HSE06 predicts that Li in an interstitial position paired with a vacancy on the Si sublattice in α-quartz SiO2 in P3221 (charge -2, spin 1/2, about C1 symmetry, nucleus: O with 1 Si at 1.60 Å and 1 Li at 1.89 Å, with the most spin) (remark: HSE06, which gave the structure, may spread the hole too far) has a principal ¹⁷O hyperfine value (smallest in size) of 44.3 MHz, a principal ¹⁷O hyperfine value (middle in size) of 46.5 MHz, a principal ¹⁷O hyperfine value (largest in size) of -249 MHz and a core-polarization part of the isotropic ¹⁷O hyperfine coupling of 82.3 MHz.